Calculated properties

With PBEsol on HSE06 geometries, we obtain for Ag on Si's site in zinc-blende SiGe (F-43m) (an ordered alloy, charge -1, spin 1, about C3v symmetry) (remark: the ground state is unsure) a summed spin population Σρ(Ag) of 0.25 electrons, a summed spin population Σρ(Ge) of 1.11 electrons and a summed spin population Σρ(Si) of 0.64 electrons. With transition-state theory on rev-vdW-DF2//r2SCAN+rVV10, we obtain for the etch step (*O)SiF3 + Cl(g) → *O• + SiClF3(g) (Cl• breaking the last Si-O back bond, from the Si side; once the site has reacted with 1 HF) on low-temperature quartz SiO2(0001) with 9.7 F per nm² (surface area of 1.44 nm² per cell) (remark: r2SCAN+rVV10 missed its lab check on barriers; semilocal DFT tends to lower or remove radicals' barriers; the products lie above the transition state; without the halogen atom's spin-orbit coupling) a log10 of the reaction rate per free site (s⁻¹) from the gas at 1 Torr and 25 °C of -12.2, a log10 of the reaction rate per free site (s⁻¹) from the gas at 1 Torr and 250 °C of -5.2 and a log10 of the reaction rate per free site (s⁻¹) from the gas at 1 Torr and 600 °C of -1.4. Calculations on amorphous In_5La_1O_x with HISS (remark: a learned potential made the glass; not checked against measurements; larger cells give narrower gaps) yield a computed gap with band-tail states included of 3.32 eV. Calculations on an O atom (bonded to 3 In and 1 Zn; 3.36 Å from the defect) at interstitial H (charge +1; as a hydroxyl; nearest metals Zn at 2.5 Å, In at 2.6 Å, In at 2.6 Å, Zn at 2.7 Å and In at 2.8 Å) in amorphous In-Zn oxide (In:Zn = 2:1) with r2SCAN (remark: such values missed their lab check; a learned potential made the glass) yield a ¹⁷O C_Q of -1.73 MHz and a η (EFG) of 0.85. With HSE06 on r2SCAN geometries, we obtain for a Ga atom (bonded to 4 O; 3.73 Å from the defect) at interstitial H (charge +1; as a hydroxyl; nearest metals Zn at 2.4 Å, In at 2.6 Å, In at 2.7 Å, In at 2.8 Å and In at 3.4 Å) in In-Ga-Zn oxide (amorphous, 3:1:1 metal atomic ratio) (remark: such values missed their lab check; a learned potential made the glass) a nuclear quadrupole coupling constant C_Q of ⁷¹Ga of -17.7 MHz. Calculations on MgZnO2 (Pmc21) with Zr on 12.5% of the Mg sites (2.6×10²¹ cm⁻³) (ordered alloy, periodic array of neutral dopants, at the undoped r2SCAN lattice, site symmetry m) with r2SCAN (remark: not checked against measurements; the host is distorted throughout the cell; another form is close in energy, and other methods may prefer it) yield a mean nearest-neighbour distance of zirconium of 2.011 Å, a distance from Zr to its closest neighboring atom of 1.983 Å, a longest Zr nearest-neighbor bond length of 2.089 Å, a displacement of the Zr atom from its ideal lattice site of 0.13 Å, an average nearest-neighbor distance of the replaced atom in the undoped crystal of 1.964 Å and a direction-averaged linear strain of the lattice at zero stress of 1.055 %. Calculations on gaseous MoMeCl4 (name: tetrachloro(methyl)molybdenum) with binary-encounter-Bethe (BEB) theory on G0W0 levels//ωB97X-D3(BJ) (remark: not checked against measurements) yield a total electron impact ionisation cross-section at 70 eV of 22.1 Å², a total electron impact ionisation cross-section at 100 eV of 21.2 Å², a total electron impact ionisation cross-section at 200 eV of 16.4 Å², a total electron impact ionisation cross-section at 500 eV of 9.44 Å² and a total electron impact ionisation cross-section at 1000 eV of 5.67 Å². Calculations on SrF2 (Fm-3m) (fluorite-type structure, in shear on (001) along [100], other stresses relaxed) with r2SCAN (remark: past the first instability in r2SCAN) yield a frequency of the softest non-translational phonon mode in a small supercell under 28% shear strain (negative values denote imaginary modes) of -1.10 THz, a frequency of the softest non-translational phonon mode in a small supercell under 31.5% shear strain (negative values denote imaginary modes) of -2.01 THz and a frequency of the softest non-translational phonon mode in a small supercell under 35% shear strain (negative values denote imaginary modes) of -2.69 THz. Calculations on the splitting of surface-bound SiH2Cl2 into adsorbed SiHCl2 and one hydrogen adatom on the silicon-terminated (111) face of CoSi2 precovered with 9.0 chlorine atoms per square nanometer (in-plane cell area 1.12 nm²) with RPBE//rev-vdW-DF2 (remark: the surface itself rearranges; the layer rearranges into a higher form than its reference, and a lower one may exist; may include a further rebuilding of the surface; a lower path may have been missed) yield a reverse barrier height, Eb,rev, from products at infinite separation on the surface of 0.82 eV and an apparent activation energy relative to the gas-phase reactant of 3.50 eV. Calculations on a Pt atom occupying a Ga lattice site in β-gallia (C2/m) (charge 0, spin 1/2, on the Ga site with 6 O at a mean 2.00 Å, about C1 symmetry, nucleus: O with 2 Ga at 1.84 to 1.95 Å and 1 Pt at 2.02 Å, 2.02 Å from the atom with the most spin) with r2SCAN on HSE06 geometries (remark: in a test radical the isotropic part was over 25% off the all-electron value) yield an isotropic ¹⁷O hyperfine constant A_iso of -12.7 MHz and an A_dip(¹⁷O) (A∥ = A_iso + 2A_dip) of -2.90 MHz. Calculations on HF attack on a SiF3-OSiH3 cluster representing SiO2 with Si–O bond rupture in aqueous medium (4 additional explicit H₂O, etchant at 1 mol L⁻¹, associative reaction path) with ωB97M-V/C-PCM//B3LYP-D4 (remark: this method missed its lab check; the change with temperature is unreliable) yield a log10 of the per-bond transition state theory rate in s⁻¹ at 80 °C in 1 M etchant of 6.2. Calculations on Ga_Hf defect near the interface between amorphous HfO2 and the amorphous InGaZn4O7 beneath it (a-HfO2 side, 0.4 Å from interface 2, site with 7 O nearest neighbors) with HSE06 (remark: one site in one model) yield a spin-only total magnetic moment of the supercell, charge state -1 of 0.00 μ_B, a shortest bond length of the Ga atom, to O, charge state -1 of 1.883 Å and an IAO charge on the gallium atom (q = -1) of 0.99 e. Calculations on gaseous SnH2(NMe2) (name: (dimethylamido)dihydridotin) with binary-encounter-Bethe (BEB) theory on G0W0 levels//ωB97X-D3(BJ) (remark: not checked against measurements) yield a total electron impact ionisation cross-section at 50 eV of 13.6 Å², a total electron impact ionisation cross-section at 70 eV of 13.9 Å², a total electron impact ionisation cross-section at 100 eV of 13.2 Å², a total electron impact ionisation cross-section at 200 eV of 10.1 Å², a total electron impact ionisation cross-section at 500 eV of 5.73 Å² and a total electron impact ionisation cross-section at 1000 eV of 3.43 Å². With r2SCAN on HSE06 geometries, we obtain for a Pd atom occupying a Si lattice site in 4H-carborundum (P6_3mc) (4H polytype, charge +1, spin 1/2, on the hexagonal site of Si, about C3v symmetry, nucleus: Si with 4 C at 1.87 to 1.88 Å, 5.01 Å from the atom with the most spin, mean of 3 alike) a spin density integrated over the atom's Voronoi cell of 0.014 electrons. With r2SCAN+rVV10, we obtain for SiH(NMe2)3 adsorbed on hydroxylated monoclinic HfO2(001), with 7.6 bridging OH per nm² (coverage 0.95 per nm², intact) (remark: not checked against measurements) a binding energy to the surface (negative if bound) of -1.11 eV. Calculations on Cl/InP(110) with 10.9 Cl atoms nm⁻² adsorbed on the originally clean surface (surface area of 1.47 nm² per cell) with r2SCAN+rVV10 (remark: a rebuilt layer, which a real surface needn't reach) yield a pre-modification mean Bader charge, lifted surface In bonded to 3 added Cl of 0.87 e and a post-modification mean Bader charge, lifted surface In bonded to 3 added Cl of 1.17 e. With r2SCAN, we obtain for N on Ge's site at the 30° Shockley partial in Ge (germanium) (Fd-3m) (Burgers vector 1/6⟨112⟩, line along ⟨110⟩, glide plane (111), core structure: glide set, with its core atoms paired along the line, one defect per 16.1 Å of line) (remark: this method missed its lab check in Si; the core shifts or is rebuilt, so it depends on the defects' spacing) a dislocation binding energy of the defect with charge -1, positive if attractive of 1.18 eV, a dislocation binding energy of the defect with charge +1, positive if attractive of 0.90 eV and a dislocation binding energy of the defect with charge 0, positive if attractive of 1.05 eV. With rev-vdW-DF2//r2SCAN+rVV10, we obtain for the reaction Fe* + 2 HCl(g) + 2 CO(g) → FeCl2(CO)2(g) + H2(g) at the added Fe atom (originally bonded to 4 Fe) on Fe(110) (one adatom) (surface area of 1.44 nm² per cell) (remark: not checked against measurements) a ΔE_overall per atom removed of -1.68 eV. With binary-encounter-Bethe (BEB) theory on G0W0 levels//ωB97X-D3(BJ), we obtain for gaseous PbCl4 (name: lead tetrachloride) (remark: this method missed its lab check; too low, as an outer core shell is left out) a total electron ionization (EI) cross-section maximum of 16.7 Å². Calculations on the formation of 2 NH2* from N2H4* on Ir(211) with acac preadsorbed at an areal density of 1.6 nm⁻² (1.82 nm² cell, acac: acetylacetonate) with r2SCAN+rVV10//rev-vdW-DF2 (remark: the same calculation in rev-vdW-DF2 missed its lab check on clean surfaces' barriers; the layer has a lower arrangement that the search missed; the layer rearranges into a higher form than its reference, and a lower one may exist; the search may have missed a lower arrangement of the layer; any barrier to entering the layer is left out) yield an apparent activation energy relative to the gas-phase reactant of -1.88 eV. With harmonic transition-state theory on optB88-vdW//rev-vdW-DF2, we obtain for the reaction Hf(CH3O)(MeCp)2N* + H* → Hf(MeCp)2N* + CH3OH* on Hf/N-terminated HfN(100) (remark: the same calculation in rev-vdW-DF2 missed its lab check on barriers; an adsorbate's ring lies on the surface, and has nearly left its metal; a much lower path may exist) a log10 of the reverse rate constant in s⁻¹ at 300 °C, per site at unit coverages of 1.5. Calculations on the ligand transfer F* + SiI(CH3)3 → I* + SiF(CH3)3, which hands I to a top Zn atom (originally bonded to 4 F and 1 O) on fluorinated w-ZnO(10-10) (11.9 F/nm²) (surface area of 1.34 nm² per cell) with r2SCAN+rVV10 (remark: this method missed its lab check on barriers; a higher saddle may lie on the way; a more strongly bound state lies off this path; the surface is metastable, as it has a lower form) yield an Ea,overall (largest rise from any state to a later one, incl. desorption) of 0.58 eV. Calculations on a ferroelectric Pca2_1 Hf0.5Zr0.5O2(001) film sandwiched between O-terminated RuO2(100) electrodes under short-circuit conditions (8 cation planes thick, ordered alloy, rutile RuO2 strained to fit the film, abrupt single-domain model, polarization counted from cubic fluorite, with 1/2 O removed and 1/2 N added for each outermost cation at its top interface, polarized toward the top interface, planes counted from the interface that the polarization points away from) with r2SCAN+rVV10 (remark: not checked against measurements; an electrode reconstructed; the film became distorted at an interface) yield a mean Bader charge per cation in cation plane 1 of 2.65 e, a mean Bader charge per cation in cation plane 2 of 2.67 e, a mean Bader charge per cation in cation plane 3 of 2.68 e, a mean Bader charge per cation in cation plane 4 of 2.67 e, a mean Bader charge per cation in cation plane 5 of 2.67 e and a mean Bader charge per cation in cation plane 6 of 2.67 e. Calculations on a Ga atom (bonded to 6 O; to 5 O without the defect; 3.95 Å from the defect) at interstitial H (charge -1; as a hydroxyl; nearest metals Ga at 2.5 Å, Ga at 2.5 Å, Ga at 2.5 Å, Zn at 2.6 Å and Ga at 3.2 Å) in amorphous gallium-zinc oxide (5:1 Ga:Zn) with LAK on r2SCAN geometries (remark: such values missed their lab check; a learned potential made the glass; metals trap two of the electrons) yield a nuclear quadrupole coupling constant C_Q of ⁷¹Ga of -19.6 MHz. With HSE06 (partly with r2SCAN force constants) + T-matrix, we obtain for Cu at an interstitial site in GaN (gallium(III) nitride) (in the q = +1 charge state) (remark: not checked against measurements; the defect's scattering is probably a little low; a charged defect's resonance can depend on the cell's size) a lowest resonance frequency in phonon scattering from the phase shifts, including broad resonances of 2.9 THz. With RPBE on r2SCAN geometries, we obtain for the recoil ejection of Br from the surface of rearranged form of amorphous Al2O3 with OH, then modified (OH replaced by Br: 0.9 per nm²) (kick along the outward normal to the Br atom, which has 1 Br-Al bond to the surface and lies 0.55 Å below the highest atom, 1.11 nm² cell at 0 K) (remark: not checked against measurements; a learned potential made the glass) an energy to remove a neutral Br atom to infinity without relaxation of 4.53 eV. Calculations on the insertion reaction MoCl5 + GeH2 → Mo(GeH2Cl)Cl4 in the gas phase with r2SCAN-D4//ωB97X-D3(BJ) (remark: the same calculation in ωB97M-V missed its lab check on transition metals' reaction enthalpies; the bond is only partly broken in the product) yield an enthalpy of reaction at 298 K of -213.4 kJ mol⁻¹. With a mean-field microkinetic model on optB88-vdW//rev-vdW-DF2 (worse than guessing on published processes), we obtain for the thermal ALD process for IrAl with IrCl(CO)3 as the first precursor and Al(CH3)3 as the second reactant on Al- and Ir-co-terminated IrAl(110) (doses: 10 Pa for 2 s then 100 Pa for 10 s, with 5 s purges) (remark: this model missed its lab check; growth from the precursor alone may be false; the model has no sink for the precursor's carbon, so any that stays limits growth; saturation is unsure, as dense layers rebuild the surface; no growth of IrAl, with solid C favoured; that may be false, as this functional puts deposition too far uphill) a net number of Al atoms deposited per unit area per cycle at 200 °C of 0.022 atoms/nm² and a net number of Ir atoms deposited per unit area per cycle at 200 °C of 0.013 atoms/nm². With RPBE at r2SCAN's lattice, we obtain for the N-Ga pair (N_{O}–Ga_{Hf}) in HfZrO4 (hafnium zirconate) (Pc) (polar ortho. phase, Hf and Zr (001) planes stacked alternately, O site of coordination number 3, net charge +3, C1 defect symmetry) (remark: further local modes may be missing) a smallest bond length r(N–O) at the defect centre of 1.322 Å. Calculations on the Ti5Si3(0001) slab with one Ru atom substituted at the Si site 5.1 Å below its Si/Ti-terminated surface with rev-vdW-DF2 (remark: run without spin, though it may be magnetic) yield a height of the ruthenium atom over the uppermost atoms of the pristine surface of -5.12 Å, a Ru displacement from the ideal lattice site of 0.15 Å, a Ru–Ti nearest-neighbour distance of 2.58 Å, a Ru–Si nearest-neighbour distance of 2.81 Å, a partial charge on Ru from Bader analysis of -1.75 e and a maximum displacement of the host atoms of 0.12 Å. With RPBE ΔSCF on r2SCAN+rVV10 geometries, we obtain for a surface Ru atom (bonded to 9 Ru, and to O of the adsorbate; 0.1 Å above the adsorbate-free surface's top heavy atom; one of 3 alike) beside intact adsorbed Hf(OtBu)4 on clean (0001) surface of ruthenium (adsorbed at an areal density of 0.63/nm²) (remark: its lab check passed, but had no case like this) a Ru 3d5/2 binding energy (referenced to the Fermi level, calibrated to one measured line) of 279.83 eV and a ΔBE(Ru 3d5/2) vs. the substrate peak of -0.17 eV. Calculations on a Ga atom (bonded to 4 O; 3.24 Å from the defect) at interstitial H (charge +1; as a hydroxyl; nearest metals Ga at 2.4 Å, Ga at 2.6 Å, Ga at 2.9 Å, Ga at 2.9 Å and In at 3.1 Å) in amorphous indium-gallium oxide (1:5 In:Ga) with LAK on r2SCAN geometries (remark: such values missed their lab check; a learned potential made the glass; includes a lasting rearrangement of the glass) yield a nuclear quadrupole coupling constant C_Q of ⁷¹Ga of 18.7 MHz.